First-principles data

crystal & symmetry & case & functional & remark & result \\
\hline
alpha-gallium nitride & - & F in an interstitial position next to Mg replacing Ga ($\mathrm{F_{i}}$–$\mathrm{Mg_{Ga}}$), charge 0, Cs symmetry, local vibrational mode: the 6th highest of 6, in a phonon gap & r2SCAN meta-GGA & its lab check passed, but had no case like this & harmonic vibrational frequency 379 cm-1; harmonic mode frequency ω (defect Mg as ²⁶Mg instead of ²⁴Mg) 373 cm-1 \\
hydroxylated α-Al2O3(0001), with 15.3 bridging OH per nm² & - & band of the bend of CH bonded to two C (mixed with the C-C stretch of CH bonded to two C; the highest in wavenumber of 9 such; one mode per cell) at the reacting site after the step O-H* + SiPh(OMe)3 → O-SiPh(OMe)2* + MeOH, 1.4 nm² cell & rev-vdW-DF2 & such values missed their lab check in r2SCAN+rVV10; the product may have lower forms & harmonic frequency 1473 cm-1 \\
α-cristobalite SiO$_2$(101) with a single-silanol density of 4.9 nm⁻² & - & loss peak (mostly the O-H stretch of hydrogen-bonded OH2 bonded to Mg) in the infrared difference spectrum (after less before, reacting groups only, field normal to the surface, 20 cm-1 line width) of the step Mg-O-H* + HfCl4 → Mg-O-HfCl3* + HCl (earlier: MgCp2 binds at O-H and loses Cp as CpH, then H2O replaces the grafted group's Cp with OH, releasing CpH), supercell cross-section 1.6 nm² & r2SCAN+rVV10 & such values missed their lab check in r2SCAN+rVV10; other bonds also changed, which the equation doesn't show; the product may have lower forms & harmonic frequency 3255 cm-1 \\
β-phase Si$_3$N$_4$ (0001) surface with areal densities of 6.0 NH$_2$/nm² and 6.0 NH/nm² & - & band of the bend of NH bonded to two Si (the higher in wavenumber of 2 such; one mode per cell) at the reacting site before the step N-MoF5* + N2H4 → N-MoF4(NHNH2)* + HF (earlier: MoF6 binds at N-H and loses F as HF; one surface proton had also moved), supercell cross-section 1.5 nm² & rev-vdW-DF2 & such values missed their lab check in r2SCAN+rVV10 & harmonic frequency 1202 cm-1 \\
pristine Mo(110) slab & - & band of the Mo-C stretch of C bonded to three Mo and O (one mode per cell) at the reacting site after the step Ru(dmbd)(CO)3 → Ru(dmbd)(CO)2* + CO* (dmbd = 2,3-dimethylbutadiene), supercell cross-section 1.1 nm² & rev-vdW-DF2 & such values missed their lab check in r2SCAN+rVV10; the product may have lower forms & harmonic frequency 400 cm-1 \\
H–Si(100)(2×1) with one Si–H bond per dimer atom & - & band of the skeletal bend at CH bonded to two C and Hf (mixed with the antisymmetric Hf-C stretch of CH bonded to two C and Hf; skeletal bend at C bonded to three C and Hf; the 3rd highest in wavenumber of 3 such; one mode per cell) at the reacting site after the step Si-H* + Hf(MeCp)2Me(OMe) → Si-Hf(MeCp)2(OMe)* + CH4, supercell cross-section 1.2 nm² & r2SCAN+rVV10 & the product may have lower forms & harmonic frequency 372 cm-1; harmonic wavenumber with deuterium substituted for hydrogen 346 cm-1 \\
hydroxylated monoclinic HfO2(-111), with 2.3 terminal OH and 2.3 bridging OH per nm² & - & band of the bend of OH bonded to two Hf (the highest in wavenumber of 4 such; one mode per cell) at the reacting site after the step O-HfCl3* + H2O → O-HfCl2(OH)* + HCl (earlier: HfCl4 binds at O-H and loses Cl as HCl), 1.3 nm² cell & rev-vdW-DF2 & such values missed their lab check in r2SCAN+rVV10; the product may have lower forms & harmonic frequency 802 cm-1 \\
adsorbate-free amorphous InGaZnO$_4$ & - & band of the symmetric C-H stretch of CH3 bonded to two Zn (one mode per cell) at the reacting site after the step AlMe2* → AlMe* + Me* (earlier: AlMe3 monomer dissociates at its bond to Me), supercell cross-section 1.2 nm² & DFT (PBEsol) & such values missed their lab check in r2SCAN+rVV10; one small patch, and a learned potential made the glass; the product may have lower forms & harmonic frequency 2909 cm-1 \\
wurtzite beryllium oxide & - & Be vacancy next to B replacing Be ($\mathrm{V_{Be}}$–$\mathrm{B_{Be}}$), charge -1, Cs symmetry, local vibrational mode: the only one, mainly a stretch of O-B & r2SCAN meta-GGA & its lab check passed, but had no case like this; may lie within the host's longitudinal optical band & harmonic vibrational frequency 1140 cm-1; harmonic local-mode frequency with boron-10 substituted for the defect's boron-11 atom 1170 cm-1; harmonic wavenumber after ¹⁶O → ¹⁸O isotopic substitution of one oxygen atom 1.42 Å from the defect's boron 1130 cm-1 \\
AlN(10-10) (bare) & - & band of the antisymmetric N-C stretch of CH3 bonded to N (the highest in wavenumber of 3 such; one mode per cell) at the reacting site after the step Hf(NMe2)4 → Hf(NMe2)3* + NMe2*, supercell cross-section 0.9 nm² & HSE06-D3(BJ) & the product may have lower forms & harmonic frequency 1216 cm-1 \\
pristine Ir(111) slab & - & band of the umbrella of CH3 bonded to Pt (2 modes per cell) at the reacting site after the step Pt(MeCp)Me3 → Pt(MeCp)Me2* + Me*, supercell cross-section 1.0 nm² & DFT (PBEsol) & such values missed their lab check in r2SCAN+rVV10; other bonds also changed, which the equation doesn't show; the product may have lower forms & intensity-weighted band centre (harmonic) 1163 cm-1 \\
O-capped TiN(111), 1 ML O at next-layer N sites, H on one O in three & - & loss peak (mostly the O-H stretch of OH bonded to three Ti) in the infrared difference spectrum (after less before, reacting groups only, field normal to the surface, 20 cm-1 line width) of the step O-H* + SiMe3(NMe2) → O-SiMe3* + HNMe2, supercell cross-section 0.9 nm² & r2SCAN+rVV10 & such values missed their lab check in r2SCAN+rVV10; an idealized termination; the product may have lower forms & harmonic frequency 3777 cm-1 \\
4H-silicon carbide & - & F in an interstitial position next to Sc replacing Si ($\mathrm{F_{i}}$–$\mathrm{Sc_{Si}}$), 4H polytype, charge -2, Cs symmetry, local vibrational mode: the 2nd highest of 4, mostly of atoms other than the defect's F & PBEsol at r2SCAN's lattice & - & harmonic vibrational frequency 1032 cm-1 \\
pristine Ru(0001) slab & - & band of the rock of CH3 bonded to Si (the lower in wavenumber of 2 such; 3 modes per cell) at the reacting site after the step SiMe3* → SiMe2* + Me* (earlier: SiMe3(NMe2) dissociates at its bond to NMe2), supercell cross-section 1.0 nm² & rev-vdW-DF2 & such values missed their lab check in r2SCAN+rVV10; the product may have lower forms & intensity-weighted band centre (harmonic) 687 cm-1 \\
bare W(110) & - & band of the bend of CH bonded to two C and Ru (mixed with the C-C stretch of CH bonded to two C and Ru; the highest in wavenumber of 6 such; 2 modes per cell) at the reacting site after the step RuCp2 → Ru(C5H5)* + C5H5*, 1.1 nm² cell & rev-vdW-DF2 & such values missed their lab check in r2SCAN+rVV10; the product may have lower forms & intensity-weighted band centre (harmonic) 1408 cm-1 \\
pristine Rh(111) slab & - & band of the rock of CH3 bonded to C (mixed with the twist of CH2 bonded to C and two Rh; scissor of CH2 bonded to C and two Rh; the highest in wavenumber of 3 such; one mode per cell) at the reacting site before the step Et* + H* → C2H6 (earlier: C2H6 dissociates at a bond to H), supercell cross-section 1.0 nm² & r2SCAN+rVV10 & such values missed their lab check in r2SCAN+rVV10 & harmonic frequency 1141 cm-1; harmonic wavenumber with deuterium substituted for hydrogen 912 cm-1 \\
clean (010) surface of the β polymorph of Ga$_2$O$_3$ & - & band of the C-H stretch of CH3 bonded to Si (mixed with the antisymmetric C-H stretch of CH3 bonded to N; one mode per cell) at the reacting site after the step SiMe3(NMe2) → SiMe3* + NMe2*, supercell cross-section 1.4 nm² & DFT (PBEsol) & such values missed their lab check in r2SCAN+rVV10; the product may have lower forms & harmonic frequency 2982 cm-1 \\
zinc-blende GaSb & F-43m & Si on Sb's site next to interstitial H, charge 0, C3v symmetry, local vibrational mode: the highest of 4, mainly a stretch of Si-H & HSE06 at r2SCAN's lattice & rough, as the stretch pulls hard on its neighbours & harmonic wavenumber for a supercell of 64 lattice sites with single-k-point sampling 1903 cm-1 \\
m-zirconium dioxide & - & Ca replacing Zr next to C replacing O ($\mathrm{Ca_{Zr}}$–$\mathrm{C_{O}}$), charge +4, at a 3-fold site of O, C1 symmetry, local vibrational mode: the 2nd highest of 4 & PBEsol at r2SCAN's lattice & its lab check passed, but had no case like this & harmonic vibrational frequency 1427 cm-1 \\
2H-tungsten diselenide & - & W vacancy next to O replacing Se ($\mathrm{V_{W}}$–$\mathrm{O_{Se}}$), 2H polytype, at the measured lattice, charge -2, C1 but nearly Cs symmetry, local vibrational mode: the 3rd highest of 3 & r2SCAN meta-GGA & the ground state's spin is unsure; may lie within the host's longitudinal optical band & harmonic vibrational frequency 317 cm-1; harmonic wavenumber for a supercell of 72 lattice sites with single-k-point sampling 322 cm-1 \\